Simulation summary

compound & space group & case & theory & yellowness b* & chroma C* & share of sunlight that a flat surface absorbs [%] & transmittance of daylight through a film 10 nm thick [%] & width of the hyperbolic range of photon energy [eV] & contrast of the reflectance between polarisations at 633 nm [points] \\
\hline
CaIn2Te & P4/mmm & wavelength: 633, thickness: 10 & GGA-PBEsol & 6 & 6 & 34 & 27 & 1.27 & 14 \\
tetragonal SrMg$_{2}$Sn$_{2}$ & P4/nmm & wavelength: 633, thickness: 10 & r²SCAN+rVV10 & -9 & 9 & 48 & 21 & 0.92 & 17 \\